First-principles data

Within r2SCAN+rVV10, α-Bi2O2(SeO3) [Aem2, no. 39] is found to have a mass per unit volume of 7.61 g/cc, an energy relative to competing phases of -52 meV/atom and a crystal binding energy relative to isolated atoms of 4.01 eV per atom.
Within HSE06, RbAlSi [P4/nmm, no. 129] is found to have a computed VBM–CBM gap of 0.00 eV.